Computed values

## Ag2Sn (P-62m), neutral Ag vacancy (13-fold site), 27-atom cell
HSE06 results
near-Fermi-level density of states (DOS, window half-width ≈ 0.4 eV): 0.275 states/eV per atom

## (010) Zr5NbC6 surface (C2/m), 14.7 Å thick
PBEsol results
work function: 3.2 eV

## Na3Sr2CaSb2Bi (Amm2)
B3LYP results
calculated maximum bandgap in the neighbourhood of the Fermi energy: 1.725 eV
calculated energy separation between the highest filled and lowest empty states: 1.725 eV

## Cd3Zn2SeTe4 (F222), Sb at the Te position (next to 2 Cd and 2 Zn), 1-in-12 replacement
HSE06 results
calculated maximum bandgap in the neighbourhood of the Fermi energy: 1.288 eV
calculated energy separation between the highest filled and lowest empty states: 0.000 eV

## In2TeS (Pmn21), (110) surface, 9.4 Å film
PBEsol results
surface formation energy: 0.3 J m-2

## ordered Hf0.5Zr0.5N (Pmmn), Nb at the Hf position, 1-in-8 replacement
HSE12 results
near-Fermi-level density of states (DOS, window half-width ≈ 0.4 eV): 0.196 states/eV per atom

## TiPdSi (Pnma)
PET-OMAD-S (machine-learned potential) results
enthalpy of formation: -0.9 eV per atom

## Ba2AuCu, (11-20) film, about 9 Å thick, with Hg for the outermost Au
PBEsol results
average nearest-neighbor distance: 2.907 Å
thickness between the outermost atoms: 7.045 Å
nearest-neighbour separation between a substitutional atom and the host film: 2.594 Å

## TaRh (Pmma), Ti at the Ta position (site 1 of 2), 1-in-12 replacement
HSE06 results
near-Fermi-level density of states (DOS, window half-width ≈ 0.4 eV): 0.651 states/eV per atom

## Rb2NaCrCl6 (Fm-3m), V substituting for Cr, 1 in 4
HSE06 results
calculated energy separation between the highest filled and lowest empty states: 2.980 eV
total spin magnetic moment of the cell: 11 Bohr magnetons
highest spin magnetic moment among all atomic sites: 2.925 Bohr magnetons

## Cd2Hg2ZnS5 (I-4m2)
PBEsol0 results
calculated maximum bandgap in the neighbourhood of the Fermi energy: 2.123 eV
calculated energy separation between the highest filled and lowest empty states: 2.123 eV

## NbW3S6Te2 (P3m1), I at the S position (site 2 of 6), 1-in-18 replacement
SCAN+rVV10 results
remark: doubtful: it includes the strain energy of another functional's geometry
ΔE_sub: 1.3 eV

## AlB2N3 (P6_3/mcm), 2D sheet, 1-layer-thick film
LDA results
E_vac − E_VBM: 5.7 eV

## (001) Au2Cu3Al2 surface (C2/m), 12.6 Å thick
r²SCAN+SOC results
remark: doubtful: it includes the strain energy of another functional's geometry
surface formation energy: 1.3 J m-2

## (11-20) CsY2TlSe4 surface (P-6m2), 8.3 Å thick
HSE06 results
calculated Eg (direct): 2.853 eV

## MgTa4Rh5 (P4/mmm), neutral Ta vacancy (site 2 of 2), 40-atom cell, from the pure elements
TM results
remark: doubtful: it includes the strain energy of another functional's geometry
E_form: 2.4 eV

## LaAg2Al3 (P6/mmm), Zr at the La position, 1-in-9 replacement
r²SCAN+SOC results
remark: doubtful: it includes the strain energy of another functional's geometry
ΔE_sub: 1.9 eV

## RbUCuS3 (Cmcm)
vdW-DF2 results
near-Fermi-level density of states (DOS, window half-width ≈ 0.4 eV): 0.556 states/eV per atom
spin polarisation near the Fermi level: 98.71 %
highest spin magnetic moment among all atomic sites: 2.012 Bohr magnetons

## (010) BaN6 surface (P2_1/m), 6.5 Å thick
r2SCAN results
surface formation energy: 0.4 J m-2

## Pb7S2Te5 (P-1), Sb at the Pb position (next to 6 Te), 1-in-14 replacement
r2SCAN results
remark: doubtful
ΔE_sub: 1.6 eV

## (100) Ni7Cu3 surface (C2/m), 12.3 Å thick
HSEsol results
remark: doubtful
work function: 4.2 eV

## Sr2NiCu (P63/mmc), (10-10) surface, 3.6 Å film
PBEsol results
work function: 3.2 eV

## MgMo2Ni2Rh (I4mm)
MVS results
calculated bandgap: 0.0 eV

## CoCl3, neutral Co-site vacancy in a sheet, in the chlorine-rich limit, using a cell of 32 atoms
HSE06 results
remark: doubtful: the cell isn't fully relaxed
E_form: 4.2 eV